{"formula": "bare Mo(110) versus amorphous SiO2 with 4.1 OH per nm²", "case": "initial uptake of Mo(C6H6)2 with no inhibitor, precursor at 10 Pa", "xc": "transition-state theory on r²SCAN+rVV10 (no better than guessing on published processes)", "remark": "this method missed its lab check on sticking probabilities; first steps on ideal surfaces, not a film's selectivity; one patch of a glass that a learned potential made; the limits are for a further step that takes 1 s or no time; the slab has a lower form; this approach missed its lab check on selectivity; uptake on Mo(110) may be too high; uptake on SiO2 may be too low", "lower limit of log10 of the uptake rate on Mo(110) over that on SiO2 (150 °C)": 4.4, "lower limit of log10 of the uptake rate on Mo(110) over that on SiO2 (250 °C)": 4.4, "lower limit of log10 of the uptake rate on Mo(110) over that on SiO2 (350 °C)": 4.4, "upper limit of log10 of the uptake rate on Mo(110) over that on SiO2 (150 °C)": 7.3, "upper limit of log10 of the uptake rate on Mo(110) over that on SiO2 (250 °C)": 9.4, "upper limit of log10 of the uptake rate on Mo(110) over that on SiO2 (350 °C)": 10.7}